Calculated properties

Within binary-encounter-Bethe (BEB) theory on G0W0 levels//ωB97X-D3(BJ), gaseous GaF3(C2H4) (name: (ethylene)trifluorogallium) (remark: not checked against measurements) is found to have a total electron-impact ionization cross section at 15 eV of 0.253 Å², a total electron-impact ionization cross section at 20 eV of 2.13 Å², a total electron-impact ionization cross section at 30 eV of 5.57 Å², a total electron-impact ionization cross section at 50 eV of 9.18 Å², a total electron-impact ionization cross section at 70 eV of 10.5 Å² and a total electron-impact ionization cross section at 100 eV of 11.0 Å². Within binary-encounter-Bethe (BEB) theory on G0W0 levels//ωB97X-D3(BJ), gaseous (CF3)2C=CH2 (name: hexafluoroisobutene) (remark: not checked against measurements) is found to have a total electron-impact ionization cross section at 15 eV of 0.265 Å², a total electron-impact ionization cross section at 20 eV of 1.85 Å², a total electron-impact ionization cross section at 30 eV of 5.99 Å², a total electron-impact ionization cross section at 50 eV of 10.8 Å², a total electron-impact ionization cross section at 70 eV of 12.8 Å² and a total electron-impact ionization cross section at 100 eV of 13.6 Å². gaseous HfF4(NH3) (name: amminetetrafluorohafnium) was studied in binary-encounter-Bethe (BEB) theory on G0W0 levels//ωB97X-D3(BJ) (remark: not checked against measurements), where its total electron-impact ionization cross section at 15 eV equals 0.161 Å², its total electron-impact ionization cross section at 20 eV equals 2.07 Å², its total electron-impact ionization cross section at 30 eV equals 5.53 Å², its total electron-impact ionization cross section at 50 eV equals 9.19 Å², its total electron-impact ionization cross section at 70 eV equals 10.7 Å² and its total electron-impact ionization cross section at 100 eV equals 11.4 Å². Within binary-encounter-Bethe (BEB) theory on G0W0 levels//ωB97X-D3(BJ), gaseous PO2Cl (name: chlorodioxophosphorus) (remark: not checked against measurements) is found to have a total electron-impact ionization cross section at 15 eV of 0.393 Å², a total electron-impact ionization cross section at 20 eV of 2.07 Å², a total electron-impact ionization cross section at 30 eV of 4.82 Å², a total electron-impact ionization cross section at 50 eV of 7.46 Å², a total electron-impact ionization cross section at 70 eV of 8.26 Å² and a total electron-impact ionization cross section at 100 eV of 8.32 Å². Within binary-encounter-Bethe (BEB) theory on G0W0 levels//ωB97X-D3(BJ), gaseous [MgF2]2 (name: magnesium difluoride dimer) (remark: not checked against measurements) is found to have a total electron-impact ionization cross section at 15 eV of 0.255 Å², a total electron-impact ionization cross section at 20 eV of 1.74 Å², a total electron-impact ionization cross section at 30 eV of 4.39 Å², a total electron-impact ionization cross section at 50 eV of 7.10 Å², a total electron-impact ionization cross section at 70 eV of 8.19 Å² and a total electron-impact ionization cross section at 100 eV of 8.62 Å². gaseous RuF4 (name: ruthenium tetrafluoride) was studied in binary-encounter-Bethe (BEB) theory on G0W0 levels//ωB97X-D3(BJ) (remark: not checked against measurements), where its total electron-impact ionization cross section at 15 eV equals 0.129 Å², its total electron-impact ionization cross section at 20 eV equals 1.54 Å², its total electron-impact ionization cross section at 30 eV equals 4.40 Å², its total electron-impact ionization cross section at 50 eV equals 7.39 Å², its total electron-impact ionization cross section at 70 eV equals 8.67 Å² and its total electron-impact ionization cross section at 100 eV equals 9.29 Å². gaseous c-C4H2F6 (name: 1,1,2,2,3,3-hexafluorocyclobutane) was studied in binary-encounter-Bethe (BEB) theory on G0W0 levels//ωB97X-D3(BJ) (remark: not checked against measurements), where its total electron-impact ionization cross section at 15 eV equals 0.218 Å², its total electron-impact ionization cross section at 20 eV equals 1.72 Å², its total electron-impact ionization cross section at 30 eV equals 5.84 Å², its total electron-impact ionization cross section at 50 eV equals 10.6 Å², its total electron-impact ionization cross section at 70 eV equals 12.7 Å² and its total electron-impact ionization cross section at 100 eV equals 13.6 Å².